Computed values

Sb2Se2Te (R3m), +2.4% uniaxial strain along [1-100], other dimensions held
functional: r2SCAN+D3(BJ)
remark: without LO-TO splitting
top zone-centre optical mode: 191 cm⁻¹

tetragonal NiPtAuTa (I-4m2, #119)
functional: PET-OMat-S (machine-learned potential)
cell volume per atom: 15 Å3/atom

trigonal K3H2F (P-3m1, #164)
functional: rSCAN
calculated min. direct gap: 4.384 eV

orthorhombic BaCsBr3 (Pnma, #62), same cell size and shape as CsPbBr3
functional: GGA-PBEsol
calculated min. direct gap: 4.162 eV

tetragonal SnIn2MgAs4 (I-42m, #121), at a pressure of 2 GPa
functional: HSE
unit-cell parameter a: 6.034 Å
c lattice constant: 11.93 Å
crystal density: 5.140 g/cm3
avg. NN distance rNN: 2.594 Å
shortest center-to-vertex distance in the Sn coordination polyhedron: 2.592 Å
longest Sn bond length in the first coordination shell: 2.592 Å

cubic AlZrSr2O6 (Fm-3m, #225)
functional: r²SCAN
cell volume per atom: 12 Å3/atom

rhombohedral Ge3Si11 (R3m, #160)
functional: PBE0
calculated E_gap: 1.7 eV

tetragonal Cd2AuZr (P4/mmm, #123)
functional: r²SCAN
cell volume per atom: 20 Å3/atom

PdIn2 (I4/mcm)
functional: TM
heat of formation: -0.4 eV atom⁻¹

orthorhombic Ca2BaO3 (Immm, #71)
functional: HLE17
remark: doubtful
hole effective mass (harmonic mean over directions): 1.044 m_e

orthorhombic RuTi3 (Immm, #71)
functional: GGA-PBEsol
Poisson's ratio (Voigt–Reuss–Hill average): 0.289
longitudinal sound velocity vl (polycrystalline): 6.264 km/s
shear sound speed (polycrystalline): 3.411 km/s
θD from the mean sound velocity: 457.1 K

Ga6N2SbAs3 (P1)
functional: GGA-PBEsol
cell volume per atom: 19 Å3/atom

cubic SnCu4Ag (F-43m, #216)
functional: PET-MAD-S 1.6 (machine-learned potential)
longitudinal sound velocity vl (polycrystalline): 4.230 km/s
shear sound speed (polycrystalline): 2.086 km/s
θD from the mean sound velocity: 287.9 K

trigonal Ga2Li2ScCa (P-3m1, #164), same cell size and shape as CaScCu2Ga2
functional: HISS
min. optical phonon freq. at Γ (imag. as negative): 112.5 cm⁻¹

monoclinic GaAlY2N4 (C2/m, #12)
functional: r²SCAN
heat of formation: -1.2 eV atom⁻¹

orthorhombic PtRhRuMo (Pmmm, #47)
functional: PET-OMat-S (machine-learned potential)
cell volume per atom: 15 Å3/atom

tetragonal CuLiFrPo2 (I-4m2, #119)
functional: rev-vdW-DF2
N(E) within ~0.2 eV of EF: 0.519 states/eV per atom

KIn2 (Imma)
functional: PET-OMAD-S (machine-learned potential)
heat of formation: -0.2 eV atom⁻¹

tetragonal InPtRhTi (I-4m2, #119)
functional: r2SCAN+SOC
N(E) within ~0.2 eV of EF: 0.361 states/eV per atom
avg. Fermi velocity vF: 2.437 10⁵ m/s

tetragonal InAsS4 (I-4, #82)
functional: PET-MAD-S 1.6+D3(BJ) (machine-learned potential)
min. optical phonon freq. at Γ (imag. as negative): 80.89 cm⁻¹
Tr(κL)/3 at 300 K: 2.902 W/(m·K)
in-plane (⊥ c) lattice thermal conductivity at 300 K: 2.553 W/(m·K)
κL along the c axis at 300 K: 3.600 W/(m·K)
orientation-averaged phonon thermal conductivity at 300 K for isotopically pure material: 2.918 W/(m·K)

orthorhombic Ga2BP3 (Imm2, #44)
functional: HSE
calculated E_gap: 1.5 eV

XeBr2 (I4/mmm)
functional: rVV10
remark: without LO-TO splitting
top zone-centre optical mode: 261 cm⁻¹

tetragonal CdCaSi (P4/nmm, #129)
functional: HISS+SOC
cell volume per atom: 23 Å3/atom

rhombohedral HgCd2Mg2Te5 (R3m, #160), -1.2% biaxial strain parallel to (0001)
functional: HSEsol+SOC
calculated min. direct gap: 1.034 eV
energy relative to the unstrained structure: 2.281 meV per atom
average in-plane stress (σxx + σyy)/2 (tensile > 0): -0.919 GPa